First-principles data

Compound	Space group	System	Theory	Remark	Result
vacant O site with F introduced at the defect near the boundary between Si4O5N2 and (001)-oriented Si	-	z = 0.3 Å into amorphous Si4O5N2, with z = 0 at interface 1	HSE06	one site in one model; shallow levels aren't counted; its depth differs with its charge	stable charge with the Fermi level at the VBM of Si 1 e; stable charge with the Fermi level at the CBM of Si -1 e
WCl5 + SiH3Cl abstraction channel of the gas-phase WCl6 + SiH3 reaction	-	-	PBE0-D3(BJ)//ωB97X-D3(BJ)	the same calculation in ωB97M-V missed its lab check on transition metals' reaction enthalpies; strong spin-orbit coupling is left out	reaction enthalpy at 298 K -227.8 kJ/mol
monoclinic (P21/c) HfO2 with Zr on 75% of the cation sites, with the dopants filling adjacent cation planes in turn, normal to the polar phase's c axis	-	stress-free, Zr24Hf8O64 cell	r2SCAN+rVV10	not checked against measurements	mean optical permittivity 4.82
α-cristobalite SiO2(101) with 4.9 single silanols per nm²	-	reaction O-H* + Ir(EtCp)(cod) → O-Ir(cod)* + EtCpH (first ligand exchange; cod = 1,5-cyclooctadiene), 1.63 nm² cell	ωB97M-V//r2SCAN+rVV10	r2SCAN+rVV10 missed its lab check on barriers; the saddle may be that of another motion	activation barrier (from the adsorbed state) 1.68 eV; transition-state energy (relative to the separated reactants) 0.66 eV; reverse barrier (from the adsorbed products) 0.55 eV; overall barrier (largest rise from any state to a later one, desorption included) 2.67 eV
CH2NCH2* → CH2N* + CH2* on Si-terminated PtSi(011) (b < a < c)	-	-	r2SCAN+rVV10//rev-vdW-DF2	not checked against measurements	reaction energy (each species adsorbed separately) -0.04 eV
InGaZnO4 (IGZO)	P2/m	vacant oxygen site paired with zinc-site magnesium, ordered-cation model, O site with local environment In×3, Zn×1, mean 2.12 Å, N↑ − N↓ equivalent to 0 μB at q = +2 and 1 μB at q = +1	HISS	one charge is never the lowest (negative U); the pair isn't bound at some charges; this method missed its lab check	transition level above valence band (+2/+1) 3.32 eV; transition level below conduction band (+2/+1) 0.72 eV
fcc Rh(111) / 7 atomic planes of N-terminated WC-type TaN(0001) / fcc Rh(111) junction	-	bottom-up layer order, 16:13:16 surface meshes in the common cell, largest strain 1%, in-plane misorientation of close-packed rows 14° between layers 1 and 2 and 14° between layers 2 and 3, twinned electrodes	RPBE	the same calculation in r2SCAN missed its lab check; an idealized interface	work of adhesion (between the TaN and the upper Rh) 1.59 J/m²
pre-reactive complex for WCl5 + Si(NH2)4 → W(NHSi(NH2)3)Cl4 + HCl (gas phase)	-	doublet; second reactant: a molecular model of an amino group; surface modeled: silicon nitride	ωB97M-V//ωB97X-D3(BJ)	not checked against measurements; strong spin-orbit coupling is left out	enthalpy at 298 K relative to the separated reactants -126.8 kJ/mol
bare Ru(0001)	-	reaction Hacac → acac* + H* (by O-H scission; Hacac = acetylacetone (enol)), 1.01 nm² cell, gas at 10 Pa	transition-state theory on optB88-vdW//r2SCAN+rVV10	r2SCAN+rVV10 missed its lab check on sticking probabilities; with estimated vibrations	log10 of the rate constant of the reaction from the adsorbed state in s⁻¹ (250 °C) 5.4
SiO2 on the polar faces of 4H-SiC	-	O atom (bonded to 2 Si at 1.60 to 1.64 Å with an angle of 143°; 3.0 Å from the defect's centre; 1.7 Å into the amorphous SiO2 from the interface at the C face (000-1) of 4H-SiC) at interstitial H (charge +1; at the interface at the C face (000-1) of 4H-SiC) in a stack	PBEsol ΔSCF on HSE06 geometries	atoms' shifts narrowly missed their lab check; one small model of the interface	core-level O 1s binding-energy shift (relative to the same atom without the defect) 0.78 eV; initial-state part of the O 1s shift (relative to the same atom without the defect) 0.78 eV; final-state (screening) part of the O 1s shift (relative to the same atom without the defect) 0.00 eV
reaction Ir(EtCp)(cod)* → Ir(cyclo[CH2CH2CHCHCH2CHCHCH])(EtCp)* + H* on Al/Ir-terminated IrAl(110)	-	cod: 1,5-cyclooctadiene	harmonic transition-state theory on RPBE//rev-vdW-DF2	-	log10 of the backward rate constant in s⁻¹ (300 °C, per site at unit coverages) 8.6; log10 of the reaction probability per collision from the gas (300 °C) -14.1
Rh(111) (clean surface)	-	C atom (bonded to H, 2 C and Hf; one of 5 alike) of intact adsorbed HfCp(NMe2)3, surface coverage 1.01 nm⁻²	r2SCAN on r2SCAN+rVV10 geometries	the hole is probably overscreened in this small cell; a charge-transfer final state, so the main line may lie higher	Bader charge of C (with the core hole, counting its charge) -1.29 e; adsorbate's gain of Bader electrons with the core hole (which overstates the charge transfer) 0.79